gaseous RuCl3(NH2), name: amidotrichlororuthenium by ωB97X-D3(BJ) → min. Ru-Cl distance (centre to ligand) 2.186 Å, maximum Ru–Cl distance (central atom to ligand) 2.230 Å, Ru–N distance 1.792 Å, θ_min(Cl–Ru–Cl) 98 °, widest angle at ruthenium between two Ru–Cl bonds 125 °, smallest Cl–Ru–N bond angle 92 °